DFT results

C replacing O complexed with Ta replacing Hf in baddeleyite-type HfO2 (charge 0, spin 1/2, on the O site with 4 Hf at a mean 2.20 Å, about C1 symmetry, nucleus: O with 3 Hf at 2.14 to 2.24 Å and 1 Ta at 2.22 Å, 2.53 Å from the atom with the most spin) was studied in hybrid DFT (HSE06) (remark: this charge is never the stable one), where its smallest-magnitude principal value of the ¹⁷O hyperfine tensor equals -17.1 MHz, its ¹⁷O HFC principal value A_ii (second largest in magnitude) equals -17.7 MHz, its oxygen-17 hyperfine interaction tensor eigenvalue farthest from zero equals -47.3 MHz and its core-polarization contribution to the ¹⁷O isotropic hyperfine coupling constant equals 7.75 MHz.